DFT results

MnNiS4 [Imma], N substituting for S (next to 2 Mn and 1 Ni), 12.5% N by LDA (remark: not the ground state) -> density of states within about 0.4 eV of the Fermi level 0.485 states/eV per atom, spin polarisation near the Fermi level -6.43 %, net spin moment of the cell 4.111 μB, largest spin moment on one atom 2.197 μB
CoNi2Al2, (001) film, about 7 Å thick (on the ordered crystal's own axes) by HSE06 -> work function 4.74 eV
HfTaPd6 intermetallic [#194], neutral vacancy on the hafnium sublattice, 48 atoms per supercell by HSE12 -> density of states within about 0.4 eV of the Fermi level 0.218 states/eV per atom
Y2CoNiB2N2 [#115], neutral boron antisite on the nitrogen site, 32-atom supercell, referenced to the pure elements by MACE-MPA-0 (machine-learned potential) -> defect formation energy 3.26 eV
iridium silicide (Ir7Si) [#225], neutral vacancy on the iridium sublattice (next to 10 Ir and 2 Si), 32 atoms per supercell by HSEsol (remark: doubtful: the k-mesh, or the interpolation on it, may be too coarse) -> density of states within about 0.4 eV of the Fermi level 0.511 states/eV per atom
Sc2RuNi intermetallic [#123], (110) slab, thickness t = 9.0 Å by PBEsol -> surface energy 1.95 J/m²
YZnSbO [#129], (100) slab, thickness t = 8.1 Å by r²SCAN -> ionization potential 3.14 eV
Ti5Si3 [P63/mcm], C substituting for Si, 8.33% C by optPBE-vdW -> density of states within about 0.4 eV of the Fermi level 0.757 states/eV per atom
gallium aluminum sulfide (GaAlS3) [#36], 2D sheet, 2 layers thick by PBEsol+D3 -> ionization potential 6.50 eV
ordered Ba0.5Ca0.5AuSb [#164], neutral vacancy on the gold sublattice, 24 atoms per supercell by HSE06 -> computed gap between filled and empty levels 0.000 eV
ordered TiIn0.5Ga0.5 [#123], (110) slab, thickness t = 4.1 Å by PBEsol+DMFT -> largest lasting moment of a d shell in the paramagnet 0.784 μB, largest instantaneous moment of a d shell 1.779 μB, mass enhancement of the quasiparticles 2.080
IrPTe [Pca21], (010) surface, 18.2 Å film by HISS -> electron affinity 4.02 eV
lithium strontium bismuth antimonide (Li4Sr4Bi3Sb) [#107] by PBEsol -> volume 28.1 Å³ per atom
barium tungsten iron phosphide (BaWFeP2) [#119] by vdW-DF2 -> density of states within about 0.2 eV of the Fermi level 0.579 states/eV per atom, spin polarisation near the Fermi level -18.07 %, largest spin moment on one atom 1.978 μB
ScSeS [#2] by HSE12 -> computed smallest direct gap 2.385 eV
copper silver antimonide (Cu3AgSb4) [#8] by HSE06 (remark: doubtful: it includes the strain energy of another functional's geometry) -> energy of formation 0.12 eV per atom
TiMoMn4 intermetallic [#216], neutral manganese antisite on the titanium site, 24-atom supercell, referenced to the pure elements by LDA (remark: doubtful: it includes the strain energy of another functional's geometry) -> defect formation energy 1.07 eV
lithium vanadium nitride (LiVN2) [#122], neutral vanadium antisite on the lithium site, 40 atoms per supercell by LDA (remark: doubtful: the moment doesn't fit the electron count, so bands are partly filled on this k-mesh) -> net spin moment of the cell 3.866 μB, largest spin moment on one atom 1.452 μB
Al2GeS [I-42d], (110) surface, 9.9 Å film by LDA (remark: doubtful: it includes the strain energy of another functional's geometry) -> surface energy 0.83 J/m²
calcium scandium bismuth oxide (Ca2ScBiO6) [#14], (010) slab, thickness t = 5.8 Å by r²SCAN -> surface energy 1.29 J/m²
Ca3TaN3 [Cmcm], (001) surface, 10.2 Å film by r²SCAN -> surface energy 0.84 J/m²
Ti3C2N [#71] by SevenNet-0 (machine-learned potential) -> energy of formation -1.25 eV per atom
Ru3IrCu2Al6 [P4mm], neutral Ru vacancy (site 1 of 3), 48-atom cell, from the pure elements by r²SCAN -> defect formation energy 1.49 eV
MgHfZrPd intermetallic [#99], (110) slab, thickness t = 9.2 Å by HISS (remark: doubtful: it includes the strain energy of another functional's geometry) -> surface energy 1.70 J/m²